Q: What does PBEsol on HSE06 geometries give for Lu on Hf's site next to Nb on Hf's site in monoclinic HfO2 [P21/c] (charge -1, spin 1/2, about C1 symmetry, nucleus: Nb with 7 O at 2.00 to 2.27 Å, part of the defect and with the most spin) (remark: transition-metal guests' couplings missed their lab check; much of the isotropic part may be the PAW potential's error; the PAW potential put a test molecule's isotropic part far off; the orbital term is left out, and may be large)?
A: The isotropic ⁹³Nb hyperfine coupling a is -138 MHz.